According to r²SCAN, a Ga atom (bonded to 5 O; 3.37 Å from the defect) at interstitial H (charge -1; as H on metal; nearest metals Zn at 1.8 Å, In at 1.8 Å, Zn at 3.2 Å, Ga at 3.4 Å and Ga at 3.7 Å) in amorphous In-Ga-Zn oxide (In:Ga:Zn = 4:1:1) (remark: such values missed their lab check; a learned potential made the glass; usually not the lowest form at this charge; includes a lasting rearrangement of the glass) has a quadrupole coupling C_Q of ⁷¹Ga of -20.7 MHz and a field-gradient asymmetry η of 0.83.

According to r²SCAN+rVV10, the reaction H2(g) + C2H5* → H* + C2H6(g) (exchange with a surface group; the molecule's H atom bonds to the surface group's C atom, and the rest of the molecule stays on the surface) at a surface Al atom on otherwise clean AlN(101̄0) surface (H on an adjacent N, 1.23 nm² surface cell) (remark: not checked against measurements) has an activation barrier (from the adsorbed state) of 0.86 eV, a transition-state energy (relative to the separated reactants) of 0.58 eV and a reverse barrier (from the adsorbed products) of 1.16 eV.

At the r²SCAN+rVV10 level, tetragonal (P42/nmc) ZrO2 with Sr on 3.12% of the cation sites and Nb on 6.25% of the cation sites (stress-free, one quasi-random Zr29Nb2SrO64 cell) (remark: this method missed its lab check) shows an energy relative to the polar Pca21 phase of 13.6 meV per formula unit.

At the LDA level, polar orthorhombic (Pca21) ZrO2 with Gd on 12.5% of the cation sites and compensating vacancies on 3.12% of the O sites (clamped to the polar phase's (111) plane at 0% biaxial strain, in its own lowest orientation, one quasi-random Zr28Gd4O62 cell) (remark: not checked against measurements; 4f levels left out) shows a computed band gap (counting any defect levels) of 3.49 eV.

At the rev-vdW-DF2 level, Hf on one N site 4.8 Å below the N-terminated ε-TaN(101̄1) surface (optimized geometry has Hf off its nominal site) (remark: this method missed its lab check on pure metals; metastable, as a structure with a displaced host atom lies over 1 eV lower) shows a substitution energy (Hf taken from solid Hf, N returned to gaseous NH3 minus 3/2 H2) of 10.75 eV.

At the r²SCAN+rVV10 level, an N atom (in C12H33HfN4; bonded to H, 2 C and Hf) of reacted Hf(NEtMe)4 (turned into C12H33HfN4 (with H from the slab, on Hf and O)) on hydroxylated m-HfO₂(1̄11) termination (per nm²: 2.3 terminal OH, 2.3 μ-OH, 2.3 H₂O) (adsorbed at a surface density of 0.76 × 10¹⁴ per cm²) (remark: other products may be lower) shows a bond length N-H of 1.02 Å, a shortest bond length N-C of 1.47 Å, a longest bond length N-C of 1.49 Å, a bond length N-Hf of 2.46 Å and a height above the adsorbate-free surface's top heavy atom of 1.4 Å.

At the RPBE on r²SCAN geometries level, interstitial Au in RuSi in Pm-3m (remark: not checked against measurements; it pushes an atom of Si off its site) shows a solution energy (against bulk Au) of 7.85 eV.

At the RPBE on rescaled r²SCAN geometries level, phosphorus trapped by the nitrogen vacancy in tetragonal titanium aluminum nitride (TiAlN₂) in I4₁/amd (P with 3 Al and 3 Ti neighbors) (remark: not checked against measurements; the small cell strains the interstitial, raising its energy) shows a binding energy of interstitial P to the vacancy (positive if they attract, without zero-point energy) of 5.62 eV and a binding energy of interstitial P to the vacancy (positive if they attract, with zero-point energy from r2SCAN) of 5.61 eV.